{"compound": "bare Ru(0001) versus amorphous Si2N2O with 1.7 NH2, 3.4 OH and 3.4 NH per nm²", "system": "initial uptake of tricarbonyl(2,3-dimethylbutadiene)ruthenium with no inhibitor, precursor at 10 Pa", "method": "transition-state theory on optB88-vdW//r2SCAN+rVV10 (no better than guessing on published processes)", "remark": "r2SCAN+rVV10 missed its lab check on sticking probabilities; first steps on ideal surfaces, not a film's selectivity; one patch of a glass that a learned potential made; the slab has a lower form; this approach missed its lab check on selectivity; uptake on Ru(0001) may be too high", "log10 of the uptake rate ratio of Ru(0001) to Si2N2O at 150 °C": 14.3, "log10 of the uptake rate ratio of Ru(0001) to Si2N2O at 250 °C": 12.6, "log10 of the uptake rate ratio of Ru(0001) to Si2N2O at 350 °C": 11.4}